| compound | space group | case | functional | remark | result | measured |
|---|---|---|---|---|---|---|
| Mg3HfTi2N6 | C2/m | - | HSE06 with spin–orbit coupling | - | intrinsic carrier concentration at 900 K 1e+16 per cm³ | - |
| LiC5H3O4N2·H2O | P1, triclinic | - | r²SCAN and r²SCAN+rVV10 | signs depend on the cell's orientation | purely electronic Pockels coefficient r22 0.73 pm/V; purely electronic Pockels coefficient r13 -0.37 pm/V; purely electronic Pockels coefficient r31 0.37 pm/V; purely electronic Pockels coefficient r33 -0.28 pm/V; purely electronic Pockels coefficient r23 -0.12 pm/V; purely electronic Pockels coefficient r21 0.11 pm/V | - |
| BaMgSe2 | Cmcm, orthorhombic | hole carriers | HSE06 with spin–orbit coupling | - | (S²σ/τ)_max at T = 300 K 7.2 ×10¹⁰ W/(m K² s); (S²σ/τ)_max at T = 600 K 20 ×10¹⁰ W/(m K² s); (S²σ/τ)_max at T = 900 K 36 ×10¹⁰ W/(m K² s) | - |
| AlF3 | P4/nmm | - | r²SCAN | - | distance between the nearest aluminum and fluorine atoms 1.76 Å | - |
| AgInTeS4 | Imma, orthorhombic | - | r²SCAN | has imaginary modes; without LO-TO splitting | highest Γ-point phonon frequency 320 cm-1 | - |
| BiZnO2F | P4mm, tetragonal | at 300 K | r²SCAN+rVV10 | - | frequency below which phonons contribute 50% of κL in 100 nm grains 64 cm-1; frequency below which phonons contribute 90% of κL in 100 nm grains 406 cm-1 | - |
| chalcopyrite ZGP | I-42d, tetragonal | - | r²SCAN | - | ⟨ε_static⟩ 12.2; average polar phonon energy 46 meV; mean phonon frequency 30 meV | static permittivity 11.48 (chalcopyrite) |
| SnF3 | Fm-3m, cubic | hole carriers | r²SCAN with spin–orbit coupling | - | (S²σ/τ)_max at T = 300 K 31 ×10¹⁰ W/(m K² s); (S²σ/τ)_max at T = 600 K 50 ×10¹⁰ W/(m K² s); (S²σ/τ)_max at T = 900 K 63 ×10¹⁰ W/(m K² s) | - |
| BiOSe | I4/mmm, tetragonal | electrons in the conduction band | r²SCAN with spin–orbit coupling | The undoped crystal's own electrons and holes change the coefficient by 10 μV/K or more up to 10¹⁸ per cm³ at 600 K and up to 10¹⁹ at 900 K, and the second set's often at heavier doping and lower temperature too. Those values hang on the gap, and on giving electrons and holes the same relaxation time. r2SCAN usually makes a gap too narrow. HSE06 gives these bands a gap of 0.86 eV | Seebeck coefficient at 900 K and a carrier concentration of 1e+18 cm⁻³ -166 μV K⁻¹; Seebeck coefficient at 900 K and a carrier concentration of 1e+19 cm⁻³ -243 μV K⁻¹; Seebeck coefficient at 900 K and a carrier concentration of 1e+20 cm⁻³ -221 μV K⁻¹; Seebeck coefficient at 900 K and a carrier concentration of 1e+21 cm⁻³ -76 μV K⁻¹ | - |
| Sr2Ir | Fm-3m, cubic | - | r²SCAN | - | free-carrier plasma frequency 3.4 eV; Fermi velocity vF (rms) 0.37 ×10⁶ m/s; density of states at the Fermi level for both spins 1.04 per eV per atom; total e–ph coupling constant 0.45; electron–phonon transport coupling constant λtr 0.42; phonon energy at which the cumulative transport electron-phonon coupling reaches half its total 7.3 meV | - |
| PtSeS | P3m1, trigonal | - | r²SCAN and r²SCAN+rVV10 | - | ε(0) 20.5 | - |
| Pb2GdAl3O8 | Pn-3m | - | r²SCAN and HSE06 | - | ion-clamped dielectric constant 3.50; ionic permittivity 12.3; refractive index 1.87; birefringence magnitude 0.000; electronic zero-frequency reflectivity R(0) 0.092; electronic dipole polarizability 23.1 Å³ per formula unit | - |
| Sr6MnIn(BO3)6 | P-1 | - | r²SCAN+U | without LO-TO splitting | highest Γ-point phonon frequency 1318 cm-1 | - |
| Cd2TeS | I-42d, tetragonal | electrons in the conduction band | HSE06 with spin–orbit coupling | - | Seebeck coefficient at 600 K and a carrier concentration of 1e+18 cm⁻³ -324 μV K⁻¹; Seebeck coefficient at 600 K and a carrier concentration of 1e+19 cm⁻³ -146 μV K⁻¹; Seebeck coefficient at 600 K and a carrier concentration of 1e+20 cm⁻³ -45 μV K⁻¹ | - |
| YSbSe3 | P21/m | - | HSE06 with spin–orbit coupling | - | S (undoped, highest-σ direction, 600 K) -748 μV K⁻¹; S (undoped, highest-σ direction, 900 K) -486 μV K⁻¹; intrinsic S at T = 600 K along the principal axis with the second-largest σ 186 μV K⁻¹; intrinsic S at T = 900 K along the principal axis with the second-largest σ 91 μV K⁻¹; thermopower S at 600 K (undoped, direction of third-highest electrical conductivity) 1065 μV K⁻¹; thermopower S at 900 K (undoped, direction of third-highest electrical conductivity) 766 μV K⁻¹ | - |
| Sr3Ga2O6 | I4/mmm, tetragonal | - | HSE06 | - | ion-clamped dielectric constant 3.57; refractive index 1.89; birefringence magnitude 0.062; electronic zero-frequency reflectivity R(0) 0.095; electronic dipole polarizability 16.5 Å³ per formula unit | - |